First-principles data

V₆Mo₃MnCr₂ (space group Cmmm, #65)
functional: HISS
density of states within about 0.4 eV of the Fermi energy: 0.568 states/eV per atom
mixing energy relative to V₂MoCr and V₂MoMn in the P4/mmm structure: -1.960 meV/atom

BaAu2AlGe (space group F222)
functional: r2SCAN
density of states within about 0.4 eV of the Fermi energy: 0.417 states/eV per atom
highest phonon frequency at q = 0 for the cell used in the calculation: 226.6 cm-1

Sn5PbC4Ge2 (space group P1)
functional: r2SCAN
density of states within about 0.4 eV of the Fermi energy: 0.074 states/eV per atom
highest phonon frequency at q = 0 for the cell used in the calculation: 574.2 cm-1
mixing energy relative to Pb₃C₂Ge and Sn₃C₂Ge in the Imm2 structure: 3.933 meV/atom

Sn₄Ge₇Pb (space group P3m1, #156)
functional: LDA
density of states within about 0.4 eV of the Fermi energy: 0.182 states/eV per atom